When near-interface oxygen vacancy in a-Al2O3/a-InGaZn4O7 (3.7 Å from interface 1 in a-InGaZn4O7, coordinated by 1 In and 3 Zn) is calculated with HSE06 (remark: one site in one model; a metastable level; the glass itself may hold the carrier; this method missed its lab check; includes rebonding), the ε_vert(+1→0) − E_VBM(a-InGaZn4O7) is 2.60 eV, the relaxation energy after the vertical transition from charge +1 to 0 is 1.00 eV, the ε_vert(0→+1) − E_VBM(a-InGaZn4O7) is 0.46 eV, the relaxation energy after the vertical transition from charge 0 to +1 is 1.15 eV and the configuration-coordinate difference ΔQ between the +1 and 0 charge states is 8.4 amu^½ Å.